| crystal | symmetry | system | method | remark | calculated electronic band gap [eV] | lab value |
|---|---|---|---|---|---|---|
| YGaF6 | Fm-3m | - | LDA | - | 6.70 | - |
| La6Bi3PTe2 | C2/m | lattice fixed to that of La6Bi3PSe2 | HSE06 | - | 0.00 | - |
| Cd2SnSe3S | Cm | - | HSE06 | - | 2.16 | - |
| IrSn2 | Fm-3m | (001)-plane biaxial strain: -0.8% | HSEsol | - | 0.00 | unstrained IrSn2 (Fm-3m): band gap 0 eV (a metal, no gap) |
| MgS2 | Pa-3 | - | HSE06@PBE | - | 3.53 | - |
| Ba2SrCaSe3S | C2/m | C2/m-ordered, unlike-pair fraction 50% | HSE06 | - | 2.87 | - |
| AlB2-type MnB2 | P6/mmm | - | HSE12s | not the ground state | 0.00 | band gap 0 eV (a metal, no gap) |
| Hf3Zr3NiSb2 | P-62m | - | HSE03+SOC | - | 0.00 | - |
| In4Al2Sb3As3 | P-4m2 | (001)-plane biaxial strain: -2.4% | M08-HX | - | 2.80 | - |
| Hf3Fe | Pm-3n | - | HISS | not the ground state | 0.00 | - |
| Sc5Ag4Cd | P4/mmm | - | HSEsol | - | 0.00 | - |
| HfRh4In2Si | P4/mmm | - | PBEsol | - | 0.00 | - |
| RuIn3 | P42/mnm | +3% (110) biaxial strain, out-of-plane dimension fixed | HSE06 | - | 0.57 | - |
| HgGaBr4 | P-1 | (001)-plane biaxial strain: +3% | HSE06+D3 | - | 3.47 | - |
| Cs4Au2AsP | Amm2 | - | DD-RSH-CAM | - | 1.73 | - |
| YScNb3C4 | Cm | (001)-plane biaxial strain: +1.2% | PBEsol | - | 0.00 | - |
| Ba2ZnO3 | Immm | uniaxial ε_[100] = +2%, ε_⊥ = 0 | evGW0@r2SCAN | - | 2.12 | - |
| KNa2AgO2 | I4/mmm | - | HSE06 | - | 3.08 | - |
| YCuSi | P63/mmc | - | OFR2 | - | 0.00 | - |
| HfZrTi2S4Se4 | C2/m | at 1 GPa | HSE06+D3(BJ) | - | 0.22 | - |
| FePd4Ni4 | C2/m | (100)-plane biaxial strain: -2% | r2SCAN | - | 0.00 | - |
| Au3Cd4 | I4/mmm | - | HSE06 | - | 0.00 | - |
| NiAs-type ScTe | P63/mmc | - | MS2 | - | 0.00 | - |
| C28H14Cl2N4 | P-1 | - | M06-SX | - | 0.48 | - |